When Sr2MgIn3Al4 (space group P-4m2) is calculated with r2SCAN, the interband contribution to ε2 at 3 eV is 20 and the interband contribution to ε2 at 5 eV is 3.9.
We ran r2SCAN+rVV10 on cubic PuAgCs2Br6 (space group Fm-3m) and found that its V/N is 35.9 Å³/atom.